First-principles data

| Formula | Symmetry | Theory | Result |
|---|---|---|---|
| GeSiTe$_{3}$ | P-31m, trigonal | r2SCAN+rVV10 | elastic shear modulus 13 GPa; Young's modulus 35 GPa |
| (101)-oriented Y$_{3}$Zr$_{2}$N$_{4}$ surface | C2/m, monoclinic | DFT-r2SCAN | surface energy σ 1.43 J/m2 |
| SnSi$_{2}$O$_{6}$ | C2/c, monoclinic | DFT-r2SCAN | total magnetic moment per atom 0.00 μ_B/atom |
| NbNiB2 | Pnma | DFT-r2SCAN | computed energy gap 0.00 eV |